Computed values

Q: What does PET-OMat-S (machine-learned potential) give for hexagonal scandium silver aluminum germanide (Sc3AgAl3Ge2) (space group No. 189)?
A: The G_VRH is 40.88 GPa, the modulus of elasticity (Hill average) is 106.4 GPa, the elastic stiffness c11 is 131.6 GPa, the elastic stiffness c12 is 75.86 GPa, the elastic stiffness c13 is 59.82 GPa and the elastic stiffness c33 is 148.9 GPa.

Q: What does SevenNet-0 (machine-learned potential) give for triclinic copper silver niobium oxide (Cu3AgNb4O12) (space group No. 1)?
A: The G_VRH is 42.17 GPa, the modulus of elasticity (Hill average) is 115.6 GPa, the ω_max(Γ) of the simulation cell is 814.9 cm-1, the E_mix (ref. CuNbO3 and AgNbO3, both P21/c) is 16.62 meV per atom, the polycrystalline Poisson's ratio ν (Hill average) is 0.370 and the vL (polycrystal) is 5.808 km s⁻¹.

Task: estimate the PET-MAD-S 1.6 (machine-learned potential) result for tetragonal vanadium carbide (V3C2) (space group No. 127).
Answer: G_VRH 183.9 GPa, modulus of elasticity (Hill average) 441.6 GPa, elastic stiffness c11 515.6 GPa, elastic stiffness c12 104.5 GPa, elastic stiffness c13 106.3 GPa and elastic stiffness c33 549.0 GPa

Task: estimate the PET-OMAD-S (machine-learned potential) result for hexagonal intermetallic TiPdIn (space group No. 194).
Answer: G_VRH 43.09 GPa, modulus of elasticity (Hill average) 116.9 GPa, elastic stiffness c11 224.9 GPa, elastic stiffness c12 132.8 GPa, elastic stiffness c13 69.87 GPa and elastic stiffness c33 234.9 GPa

Task: estimate the PET-MAD-S 1.6 (machine-learned potential) result for monoclinic thallium indium gallium carbide (Tl4In3GaC6) (space group No. 6).
Answer: G_VRH 34.58 GPa, modulus of elasticity (Hill average) 90.93 GPa, ω_max(Γ) of the simulation cell 608.2 cm-1, polycrystalline Poisson's ratio ν (Hill average) 0.315, vL (polycrystal) 3.835 km s⁻¹ and speed of sound (shear waves, polycrystal) 1.994 km s⁻¹

Q: What does hybrid DFT (HSE06) give for AuAlS2 (space group C2/m)?
A: The G_VRH is 33.40 GPa, the modulus of elasticity (Hill average) is 88.70 GPa, the polycrystalline Poisson's ratio ν (Hill average) is 0.328, the vL (polycrystal) is 4.604 km s⁻¹, the speed of sound (shear waves, polycrystal) is 2.331 km s⁻¹ and the Debye temperature from elastic wave velocities is 289.2 K.

Task: estimate the DFT-PBEsol result for monoclinic Ag2B2SSe3 (space group No. 5).
Answer: G_VRH 23.58 GPa, modulus of elasticity (Hill average) 64.80 GPa, polycrystalline Poisson's ratio ν (Hill average) 0.374, vL (polycrystal) 4.446 km s⁻¹ and speed of sound (shear waves, polycrystal) 1.995 km s⁻¹

Task: estimate the PET-OMAD-S (machine-learned potential) result for Sn3Si2 (space group Imma).
Answer: G_VRH 21.32 GPa, modulus of elasticity (Hill average) 56.48 GPa, polycrystalline Poisson's ratio ν (Hill average) 0.325, theoretical Vickers hardness (Hv, empirical model) 3.219 GPa, vL (polycrystal) 4.108 km s⁻¹ and speed of sound (shear waves, polycrystal) 2.093 km s⁻¹

Q: What does PET-OMat-S+D3(BJ) (machine-learned potential) give for VTeI (space group P21/m)?
A: The G_VRH is 21.83 GPa, the modulus of elasticity (Hill average) is 53.85 GPa and the polycrystalline Poisson's ratio ν (Hill average) is 0.233.

Q: What does hybrid DFT (HSE06) give for rhombohedral Ca2AuO2Cl (space group No. 166)?
A: The G_VRH is 24.10 GPa, the modulus of elasticity (Hill average) is 64.11 GPa, the elastic stiffness c11 is 101.4 GPa, the elastic stiffness c12 is 50.58 GPa, the elastic stiffness c13 is 36.44 GPa and the elastic stiffness c33 is 115.3 GPa.

Task: estimate the MACE-MPA-0 (machine-learned potential) result for cubic NaBaSrO6I (space group No. 216).
Answer: G_VRH 45.10 GPa, modulus of elasticity (Hill average) 113.4 GPa, ω_max(Γ) of the simulation cell 683.4 cm-1, polycrystalline Poisson's ratio ν (Hill average) 0.257, vL (polycrystal) 5.065 km s⁻¹ and speed of sound (shear waves, polycrystal) 2.897 km s⁻¹

Q: What does PET-OMat-S (machine-learned potential) give for monoclinic beryllium zinc sulfide (BeZnS2) (space group No. 8)?
A: The G_VRH is 43.33 GPa, the modulus of elasticity (Hill average) is 109.7 GPa, the polycrystalline Poisson's ratio ν (Hill average) is 0.266, the vL (polycrystal) is 6.393 km s⁻¹, the speed of sound (shear waves, polycrystal) is 3.610 km s⁻¹ and the Debye temperature from elastic wave velocities is 462.3 K.

Task: estimate the EAM (force field) result for tetragonal intermetallic Pt2NiAg (space group No. 123).
Answer: G_VRH 47.85 GPa, modulus of elasticity (Hill average) 131.6 GPa, elastic stiffness c11 289.5 GPa, elastic stiffness c12 127.2 GPa, elastic stiffness c13 152.1 GPa and elastic stiffness c33 178.1 GPa

Q: What does DFT (r2SCAN) give for tetragonal gold gallium telluride (AuGaTe2) (space group No. 122)?
A: The G_VRH is 21.48 GPa, the modulus of elasticity (Hill average) is 56.90 GPa, the elastic stiffness c11 is 73.35 GPa, the elastic stiffness c12 is 45.04 GPa, the elastic stiffness c13 is 44.95 GPa and the elastic stiffness c33 is 69.65 GPa.

Task: estimate the MACE-MPA-0 (machine-learned potential) result for monoclinic yttrium aluminum nitride (Y2AlN3) (space group No. 12).
Answer: G_VRH 85.63 GPa, modulus of elasticity (Hill average) 216.3 GPa, polycrystalline Poisson's ratio ν (Hill average) 0.263, vL (polycrystal) 7.164 km s⁻¹, speed of sound (shear waves, polycrystal) 4.062 km s⁻¹ and Debye temperature from elastic wave velocities 569.5 K

Q: What does DFT-PBEsol give for rhombohedral CsBiSSe (space group No. 160)?
A: The G_VRH is 20.66 GPa, the modulus of elasticity (Hill average) is 52.41 GPa, the elastic stiffness c11 is 65.09 GPa, the elastic stiffness c12 is 18.53 GPa, the elastic stiffness c13 is 26.19 GPa and the elastic stiffness c33 is 68.60 GPa.

Task: estimate the PET-OMat-S (machine-learned potential) result for Cd3HgSe3S (space group Amm2).
Answer: G_VRH 14.96 GPa, modulus of elasticity (Hill average) 40.41 GPa, ω_max(Γ) of the simulation cell 239.5 cm-1, E_mix (ref. Cd3HgS4 and Cd3HgSe4, both Amm2) 9.000 meV per atom, polycrystalline Poisson's ratio ν (Hill average) 0.351 and vL (polycrystal) 3.365 km s⁻¹

Task: estimate the DFT (r2SCAN) result for hexagonal La2O3 (space group No. 164).
Answer: G_VRH 42.71 GPa, modulus of elasticity (Hill average) 114.8 GPa, elastic stiffness c11 212.4 GPa, elastic stiffness c12 127.0 GPa, elastic stiffness c13 85.16 GPa and elastic stiffness c33 133.7 GPa

Q: What does PET-OMAD-S (machine-learned potential) give for tetragonal intermetallic Mg4YPt2 (space group No. 136)?
A: The G_VRH is 23.95 GPa, the modulus of elasticity (Hill average) is 64.35 GPa, the elastic stiffness c11 is 94.83 GPa, the elastic stiffness c12 is 54.59 GPa, the elastic stiffness c13 is 53.95 GPa and the elastic stiffness c33 is 102.8 GPa.

Task: estimate the EAM (force field) result for Fe2Pd2NiPt5 (space group P1).
Answer: G_VRH 62.64 GPa, modulus of elasticity (Hill average) 173.0 GPa, ω_max(Γ) of the simulation cell 234.6 cm-1, E_mix (ref. FePdNi3 and FePdPt3, both P-1) -21.29 meV per atom, polycrystalline Poisson's ratio ν (Hill average) 0.381 and vL (polycrystal) 4.429 km s⁻¹

Task: estimate the PET-OMat-S (machine-learned potential) result for tetragonal K2CdGeSe4 (space group No. 121).
Answer: G_VRH 10.03 GPa, modulus of elasticity (Hill average) 25.82 GPa, elastic stiffness c11 33.11 GPa, elastic stiffness c12 13.08 GPa, elastic stiffness c13 7.47 GPa and elastic stiffness c33 64.45 GPa

Task: estimate the DFT-PBEsol result for monoclinic tungsten tin fluoride (WSnF5) (space group No. 15).
Answer: G_VRH 17.82 GPa, modulus of elasticity (Hill average) 44.97 GPa, polycrystalline Poisson's ratio ν (Hill average) 0.262, vL (polycrystal) 2.976 km s⁻¹, speed of sound (shear waves, polycrystal) 1.691 km s⁻¹ and Debye temperature from elastic wave velocities 226.3 K

Task: estimate the DFT (LDA) result for trigonal cadmium zinc telluride (CdZnTe2) (space group No. 156).
Answer: G_VRH 16.73 GPa, modulus of elasticity (Hill average) 45.19 GPa, elastic stiffness c11 72.69 GPa, elastic stiffness c12 40.81 GPa, elastic stiffness c13 34.27 GPa and elastic stiffness c33 91.05 GPa

Task: estimate the PET-OMAD-S (machine-learned potential) result for tetragonal scandium rhodium silicide (ScRh2Si2) (space group No. 139).
Answer: G_VRH 76.44 GPa, modulus of elasticity (Hill average) 198.9 GPa, elastic stiffness c11 250.8 GPa, elastic stiffness c12 124.4 GPa, elastic stiffness c13 118.3 GPa and elastic stiffness c33 275.1 GPa

Q: What does PET-OMat-S (machine-learned potential) give for Cr12FeRu2 (space group I4/m)?
A: The G_VRH is 107.5 GPa, the modulus of elasticity (Hill average) is 276.8 GPa, the elastic stiffness c11 is 359.9 GPa, the elastic stiffness c12 is 157.6 GPa, the elastic stiffness c13 is 137.4 GPa and the elastic stiffness c33 is 368.4 GPa.

Task: estimate the MACE-MPA-0 (machine-learned potential) result for orthorhombic Sc4NiPt3Pd4Zn2Cd2 (space group No. 42).
Answer: G_VRH 46.27 GPa, modulus of elasticity (Hill average) 123.8 GPa, ω_max(Γ) of the simulation cell 232.4 cm-1, E_mix (ref. Sc2Pt2Pd2ZnCd and Sc2Ni2Pd2ZnCd, both P-4m2) 2.345 meV per atom, polycrystalline Poisson's ratio ν (Hill average) 0.338 and vL (polycrystal) 4.338 km s⁻¹

Q: What does SevenNet-l3i5 (machine-learned potential) give for triclinic HfTiCr6C4N4 (space group No. 2)?
A: The G_VRH is 68.43 GPa, the modulus of elasticity (Hill average) is 186.4 GPa, the ω_max(Γ) of the simulation cell is 656.7 cm-1, the polycrystalline Poisson's ratio ν (Hill average) is 0.362, the vL (polycrystal) is 6.735 km s⁻¹ and the speed of sound (shear waves, polycrystal) is 3.130 km s⁻¹.

Q: What does DFT (r2SCAN) give for monoclinic rubidium lithium copper arsenide (RbLiCuAs) (space group No. 11)?
A: The G_VRH is 11.62 GPa, the modulus of elasticity (Hill average) is 30.21 GPa, the polycrystalline Poisson's ratio ν (Hill average) is 0.300, the vL (polycrystal) is 3.299 km s⁻¹, the speed of sound (shear waves, polycrystal) is 1.765 km s⁻¹ and the Debye temperature from elastic wave velocities is 198.9 K.

Task: estimate the MACE-MPA-0 (machine-learned potential) result for orthorhombic intermetallic MoRu3Al2 (space group No. 65).
Answer: G_VRH 120.7 GPa, modulus of elasticity (Hill average) 313.2 GPa, ω_max(Γ) of the simulation cell 315.7 cm-1, polycrystalline Poisson's ratio ν (Hill average) 0.297, vL (polycrystal) 6.869 km s⁻¹ and speed of sound (shear waves, polycrystal) 3.689 km s⁻¹

Task: estimate the PET-OMat-S (machine-learned potential) result for rhombohedral intermetallic Zr6Fe7 (space group No. 166).
Answer: G_VRH 47.26 GPa, modulus of elasticity (Hill average) 124.2 GPa, elastic stiffness c11 185.8 GPa, elastic stiffness c12 84.87 GPa, elastic stiffness c13 74.23 GPa and elastic stiffness c33 166.7 GPa

Task: estimate the PET-MAD-S 1.6+D3(BJ) (machine-learned potential) result for YClBr2 (space group C2/m).
Answer: G_VRH 5.91 GPa, modulus of elasticity (Hill average) 14.89 GPa and polycrystalline Poisson's ratio ν (Hill average) 0.259

Task: estimate the DFT (r2SCAN) result for triclinic Rb2Al2Se3S (space group No. 1).
Answer: G_VRH 8.15 GPa, modulus of elasticity (Hill average) 20.97 GPa, polycrystalline Poisson's ratio ν (Hill average) 0.287, vL (polycrystal) 2.881 km s⁻¹, speed of sound (shear waves, polycrystal) 1.575 km s⁻¹ and Debye temperature from elastic wave velocities 166.1 K